First-principles data

- RuOsIr2 in R-3: r²SCAN constant-volume dP/dT at 300 K calculated with the r2SCAN functional 7.29 MPa/K
- Ba(OH)$_{2}$·H$_{2}$O in Pm: r²SCAN+rVV10 constant-volume dP/dT at 300 K calculated with the r2SCAN functional 3.38 MPa/K
- calcium wolframate in I4$_{1}$/a: r²SCAN constant-volume dP/dT at 300 K calculated with the r2SCAN functional 2.94 MPa/K